vapor-phase ligand metathesis of WOF4 with Al(CH3)3 giving WO(CH3)F3 and Al(CH3)2F | ωB97M-V//ωB97X-D3(BJ) (remark: not checked against measurements) | reaction enthalpy ΔHr (298 K) -66.0 kJ mol⁻¹ | reaction Gibbs energy ΔrG at 100 °C and 1 bar -72.8 kJ mol⁻¹ | reaction Gibbs energy ΔrG at 200 °C and 1 bar -75.0 kJ mol⁻¹ | reaction Gibbs energy ΔrG at 300 °C and 1 bar -77.3 kJ mol⁻¹ | reaction Gibbs energy ΔrG at 400 °C and 1 bar -79.6 kJ mol⁻¹
reaction RhCp(CO)2(g) + 23/6 O3(g) → Rh(s) + 2/3 CpH(g) + 5/3 CO2(g) + 2 CO(g) + 23/6 O2(g) + 1/2 H2O(g) | RPBE//rev-vdW-DF2 (remark: this method missed its lab check, putting depositions too far uphill) | ΔE_elec of reaction -12.18 eV | free energy of reaction, ΔGr, at 200 °C and a partial pressure of 1 bar for each gas -14.81 eV | free energy of reaction, ΔGr, at 300 °C and a partial pressure of 1 bar for each gas -15.35 eV | free energy of reaction, ΔGr, at 400 °C and a partial pressure of 1 bar for each gas -15.88 eV
the gas-phase dissociation TiCl3Br⁻ → TiCl2Br⁻ + Cl | ωB97M-V//ωB97X-D3(BJ) (remark: not checked against measurements; unsure, as CCSD(T) disagrees) | energy of dissociation at 0 K 4.49 eV
surface reaction Mo(OH)N(ads) → MoON(ads) + H(ads) on the Mo/N-terminated (001) plane of β-Mo2N | optB88-vdW//rev-vdW-DF2 (remark: the same calculation in rev-vdW-DF2 missed its lab check) | ETS − EIS, with the adsorbed reactant as initial state 1.23 eV
rhombohedral BaO3Ti, interstitial Cl atom | DFT-HSE06 (remark: a lower state may be missing; the guest may have taken a host atom's site; the host's gap is unsure; this method missed its lab check) | (+1/-1) transition level above the valence band 2.82 eV | (+1/-1) transition level below the conduction band 1.47 eV
substitutional W at the Al site 2.5 Å below the Al/Sc-terminated Al3Sc(111) surface | r2SCAN+rVV10 on rescaled rev-vdW-DF2 geometries (remark: the same calculation in rev-vdW-DF2 missed its lab check on pure metals) | ΔE_sub (W from W(s), Al to Al(s)) 1.49 eV | segregation energy E_seg with respect to the same type of site at a depth of 4.9 Å (negative if this site is favoured) -0.09 eV
gaseous Se(OMe)2, name: dimethoxoselenium | PBE0-D3(BJ)//ωB97X-D3(BJ) (remark: not checked against measurements) | IE_v 8.58 eV | adiabatic IP 8.13 eV | adiabatic electron affinity Eea 0.87 eV | negative-ion vertical detachment energy 2.61 eV
Al2Pt in Fm-3m, C bound to the Pt vacancy, C neighboring 8 Al, incl. Pt vacancy formation, μ_C from CH4 with H2 as product, μ_Pt from pure Pt | DFT-r2SCAN (remark: not checked against measurements) | heat of solution without zero-point correction 5.22 eV | ZPE-corrected solution energy 4.58 eV
bare Cu(111), reaction Ru(tmm)(CO)3 → Ru(tmm)(CO)2* + CO* (Ru(tmm)(CO)3 = tricarbonyl(trimethylenemethane)ruthenium) at a full inhibitor layer of 2,2,6,6-tetramethyl-3,5-heptanedione (enol) (bound by Hthd → C11H19O2* + ½ H2; 1.3 per nm²), less one molecule per cell,, 1.48 nm² cell | optB88-vdW//r2SCAN+rVV10 (remark: not checked against measurements; an unconfirmed saddle; the inhibitors move aside, over an unknown barrier) | apparent activation energy relative to the separated reactants -0.25 eV | activation energy from the adsorbed state 0.49 eV | ΔE‡ shift of the TS level by the inhibitor (inhibited − uninhibited, best site on each) -0.21 eV
(2×2) phase of oxygen on Ru(0001) (0.25 monolayer, threefold hcp sites) after chlorine adsorption to a coverage of 11.9 atoms nm⁻², 1.01 nm² supercell | r2SCAN+rVV10 (remark: a rebuilt layer, which a real surface needn't reach) | mean Bader charge before the modification, lifted surface Ru bonded to 5 Cl of the added atoms 0.11 e | mean net Bader charge after modification, lifted surface Ru atoms bonded to 5 added Cl atoms 1.19 e | mean length of the intact back bonds to O, Ru before the modification (lifted surface Ru bonded to 5 Cl of the added atoms) 2.524 Å | mean length of the intact back bonds to O, Ru after the modification (lifted surface Ru bonded to 5 Cl of the added atoms) 2.620 Å
Σ99 (771)[1-10] symmetric tilt grain boundary in diamond-cubic Si | DFT-r2SCAN (remark: not checked against measurements; a lower structure may exist; may depend on the cell's size) | grain boundary energy 0.513 J m-2 | excess volume normalized by grain boundary area 0.00 Å
gaseous BMe2(NEtMe) | PBE0-D3(BJ) | μ 1.27 D | ε_HOMO -6.87 eV | calculated HOMO/LUMO gap, ΔEH-L 6.67 eV | ZPE correction to the electronic energy 498.1 kJ mol⁻¹ | standard-state entropy at 298 K 405 J/(mol K) | calculated harmonic wavenumber of the strongest IR absorption band 1544 cm^-1
monoclinic Hf0.5Zr0.5O2, space group P21/c, doped with chromium (18.8% of cation sites) and containing 4.69% compensating oxygen vacancies, fully relaxed, single Hf13Zr13Cr6O61 SQS | DFT (LDA) (remark: not checked against measurements) | shortest cell edge in the pseudocubic setting 5.044 Å | intermediate edge length of the pseudocubic cell 5.062 Å | largest pseudocubic lattice parameter 5.205 Å
step Al(Me-amd)(CH3)_ad → Al(Me-amd)_ad + CH3_ad on the Al/Co-terminated CoAl(110) slab, Me-amd: N,N'-dimethylacetamidinate | harmonic transition-state theory on RPBE//rev-vdW-DF2 | lg(k_fwd/s⁻¹) at 200 °C 13.0 | lg(k_fwd/s⁻¹) at 300 °C 13.1 | lg(k_fwd/s⁻¹) at 400 °C 13.1 | 300 °C reverse rate constant per site at unit coverages, log10(k/s⁻¹) 6.5
polar orthorhombic (Pca21) ZrO2 with Mn on 9.38% of the cation sites and compensating vacancies on 4.69% of the O sites, stress-free, one quasi-random Zr29Mn3O61 cell, uniform polarization reversal with oxygen crossing the cation planes, through Pbcm | HSE06 on r2SCAN+rVV10 geometries (remark: a more distorted form of the stress-free polar phase is lower) | calculated VBM–CBM gap (at the transition state) 2.97 eV
interstitial H in amorphous Ga-Zn oxide (Ga:Zn = 1:1), mean over sites | HISS + transition-state theory with r2SCAN prefactors (remark: a learned potential made the glass; not checked against measurements; in r2SCAN it would probably ionise first at some sites) | common logarithm of the jump frequency in s⁻¹ for the lowest-barrier H migration step among metal cations, charge state -1, at 100 °C 1.8 | common logarithm of the jump frequency in s⁻¹ for the lowest-barrier H migration step among metal cations, charge state -1, at 250 °C 5.0 | common logarithm of the jump frequency in s⁻¹ for the lowest-barrier H migration step among metal cations, charge state -1, at 400 °C 6.8